Calculated properties

rev-vdW-DF2 predicts that the band of the antisymmetric Si-O stretch of OH bonded to Si (mixed with the motion of the slab's own bonds; one mode per cell) on SiO2 (amorphous, surface OSiMe3: 2.1 nm⁻², surface OH: 2.1 nm⁻²) (simulation cell of 1.5 nm²) (remark: one small patch, and a learned potential made the glass) has a mean bond length ⟨r⟩ of the stretching bonds of 1.613 angstrom.